{"formula": "W7Ti2", "sg": "P-3m1", "xc": "r2SCAN meta-GGA", "lattice parameter a [angstrom]": 4.486, "cell parameter along the c axis [angstrom]": 8.193, "density [g cm⁻³]": 16.08, "nearest-neighbor distance averaged over all atoms [angstrom]": 2.697, "shortest center-to-vertex distance in the Ti coordination polyhedron [angstrom]": 2.731, "first-shell Ti bond distance (max.) [angstrom]": 3.159}
{"formula": "In5Ga2P5As2", "sg": "Imm2", "xc": "r2SCAN meta-GGA", "lattice parameter a [angstrom]": 4.114, "b-axis lattice constant [angstrom]": 4.121, "cell parameter along the c axis [angstrom]": 41.00, "density [g cm⁻³]": 4.865, "nearest-neighbor distance averaged over all atoms [angstrom]": 2.504}
{"formula": "Al4GaAs4Sb", "sg": "I-4m2", "xc": "r2SCAN meta-GGA", "lattice parameter a [angstrom]": 4.087, "cell parameter along the c axis [angstrom]": 28.87, "density [g cm⁻³]": 4.127, "nearest-neighbor distance averaged over all atoms [angstrom]": 2.487}
{"formula": "silver tetrathiophosphate", "sg": "P-43m", "xc": "r2SCAN meta-GGA", "lattice parameter a [angstrom]": 5.579, "density [g cm⁻³]": 4.617, "nearest-neighbor distance averaged over all atoms [angstrom]": 2.246}